DFT results

At the DFT (PBEsol) level, marcasite-type iron diselenide (Pnnm) (external pressure of 2 GPa) shows a shear modulus (Hill average) of 106.3 GPa, a Young's modulus (Hill average) of 257.5 GPa, a Poisson's ratio (Hill average) of 0.212, a longitudinal speed of sound in a polycrystal of 6.207 km/s and a transverse speed of sound in a polycrystal of 3.754 km/s.